Computed values

PdNi2Al [P4/mmm, tetragonal] (-1.5% uniaxial strain along [001]) was studied in r2SCAN, where its density of states within about 0.2 eV of the Fermi level equals 0.598 states/eV per atom, its mean Fermi velocity equals 3.306 10⁵ m/s, its spin polarisation near the Fermi level equals -64.36 %, its largest spin moment on one atom equals 0.442 μB, its energy relative to the unstrained cell equals 1.262 meV/atom and its uniaxial stress, positive in tension equals -2.206 GPa.
RbAgInF6 [C2] was studied in PBEsol (remark: doubtful: the average over energy may be far from the value at the Fermi level itself, and can even change the other way), where its density of states within about 0.2 eV of the Fermi level equals 0.621 states/eV per atom.
Ru2CoAl3 [P4/mmm, tetragonal] was studied in LDA, where its density of states within about 0.2 eV of the Fermi level equals 0.660 states/eV per atom.
Within SG4, In3BAsSb3 [R3m] is found to have a density of states within about 0.2 eV of the Fermi level of 0.110 states/eV per atom.
Within vdW-DF-cx, La3YBi4 [Cmmm, orthorhombic] is found to have a density of states within about 0.2 eV of the Fermi level of 0.146 states/eV per atom.
ZrAgGe2 [P4/nmm, tetragonal] was studied in BLYP, where its density of states within about 0.2 eV of the Fermi level equals 0.490 states/eV per atom.
Within HSE06, NiAs-type SnCu [P63/mmc] is found to have a density of states within about 0.2 eV of the Fermi level of 0.265 states/eV per atom and a mean Fermi velocity of 13.38 10⁵ m/s.
Within WC, Cu2GeSTe2 [Imm2] (+3% uniaxial strain along [001]) is found to have a density of states within about 0.2 eV of the Fermi level of 0.283 states/eV per atom, an energy relative to the unstrained cell of 1.825 meV/atom and a uniaxial stress, positive in tension of 0.818 GPa.